First-principles data

At the PBEsol level, LaOsSi3 (I4mm, no. 107) (biaxial ε∥ = -1%, (001) plane) shows a density of states within about 0.2 eV of the Fermi level of 0.367 states/eV per atom, an energy relative to the unstrained cell of 2.379 meV/atom and a mean in-plane stress, positive in tension of -2.223 GPa.

According to HISS, Ti2Se (P63/mmc) (on the lattice of Hf2Se) has a density of states within about 0.2 eV of the Fermi level of 0.560 states/eV per atom.

According to BEEF-vdW, RuAu3 (Pm-3m, no. 221) (fixed RuPt3 cell) has a density of states within about 0.2 eV of the Fermi level of 1.282 states/eV per atom and a mean Fermi velocity of 2.640 10⁵ m/s.

According to AM05, AgSb3S6 (P-1, no. 2) (fixed AgBi3S6 cell) has a density of states within about 0.2 eV of the Fermi level of 0.487 states/eV per atom.